Simulation summary

We ran PET-OMat-S (machine-learned potential) on monoclinic CrZrMg₂N₄ in P2/m (remark: without LO-TO splitting) and found that its highest Γ-point phonon frequency is 658 cm⁻¹.
We ran PET-MAD-S 1.6+D3(BJ) (machine-learned potential) on monoclinic C₂₀H₁₄N₂S₆ in P2₁/c (under 4.5 GPa pressure) (remark: without LO-TO splitting) and found that its highest Γ-point phonon frequency is 3216 cm⁻¹.
We ran SevenNet-l3i5 (machine-learned potential) on monoclinic Sn₂ZnCa₂ in C2/m (remark: without LO-TO splitting) and found that its highest Γ-point phonon frequency is 148 cm⁻¹.
We ran MACE-MPA-0 (machine-learned potential) on trigonal ordered Cd₀.₃₇₅Mg₀.₆₂₅S₀.₅Se₀.₅ in P3m1 (remark: without LO-TO splitting) and found that its highest Γ-point phonon frequency is 363 cm⁻¹.
We ran GGA-PBEsol on tetragonal Zn₂CaO₃ in I4̄m2 (remark: without LO-TO splitting) and found that its highest Γ-point phonon frequency is 513 cm⁻¹.
When tetragonal BiSrCs in P4/nmm is calculated with PBEsol+D3(BJ) (remark: without LO-TO splitting), the highest Γ-point phonon frequency is 141 cm⁻¹.
When trigonal Al₂CrTa₃C₂ in P3m1 is calculated with SevenNet-l3i5 (machine-learned potential) (remark: without LO-TO splitting), the highest Γ-point phonon frequency is 642 cm⁻¹.
When triclinic C₂₆H₁₀N₄ in P1̄ (under 2 GPa pressure) is calculated with rVV10 (remark: doubtful: the cell isn't fully relaxed; without LO-TO splitting), the highest Γ-point phonon frequency is 3142 cm⁻¹.